DFT results

| formula | system | method | remark | E<sub>kin</sub>,slab(t = 34.8 fs) [eV] | E<sub>kin</sub>,slab(t = 43.3 fs) [eV] | E<sub>kin</sub>,slab(t = 79.4 fs) [eV] | E<sub>kin</sub>,slab(t = 141 fs) [eV] | E<sub>kin</sub>,slab(t = 231.5 fs) [eV] | E<sub>kin</sub>,slab(t = 293.9 fs) [eV] |
|---|---|---|---|---|---|---|---|---|---|
| H/Si(111) at 1 ML on top Si sites with 5.2 H atoms per nm² swapped for Cl | one impact of a neutral 25 eV Ar atom, normal impact, in-plane distance from the aim point 1.16 Å for Cl (height 2.0 Å) and 1.16 Å for Si (depth 0.1 Å), sample at 0 K, depths referenced to the topmost host atom, negative outward | r²SCAN molecular dynamics | one trajectory, not a mean | 8.84 | 10.26 | 7.46 | 10.03 | 5.93 | 6.20 |